Computed values

[DFT (PBE)] B2NbTi(0 1 0) (Amm2), 9.9 Å thick: density of states within about 0.2 eV of the Fermi level = 0.648 states/eV per atom